Boltzmann transport at a constant relaxation time (r2SCAN's bands fitted to HSE06's, with spin-orbit coupling) predicts that CsNaTiO3 [#63] has a conductivity mass for p-type doping of 10²¹ cm⁻³ at 600 K of 2.36 m_e, a S (p-type, 10²¹ cm⁻³, 600 K, constant τ) of 177 μV/K, a thermoelectric power factor (PF) anisotropy ratio, best/worst axis, with electron doping optimized for the best axis (T = 600 K) of 90.7, a p-type power factor anisotropy at 600 K (best-axis peak over worst-axis value at the same doping) of 59.7, a complexity factor Nv*K* for n-type doping of 10²¹ carriers/cm³ at 600 K of 0.8 and a hole complexity factor at 600 K and p = 10²¹ cm⁻³ of 2.1.